Within r2SCAN, the silver molybdenum oxide Ag2MoO5 in C2/c is found to have an electron mass 18° off the a-axis of 3.0 m₀, a m_e* at 18° from the ab-plane normal of 7.7 m₀ and a b-axis electron effective mass of 10 m₀.
Within r2SCAN, the sodium scandium indium sulfide Na4ScIn3S8 in R-3m is found to have a m_n* parallel to the (001) plane of 0.38 m₀ and an effective electron mass in the c direction of 1.3 m₀.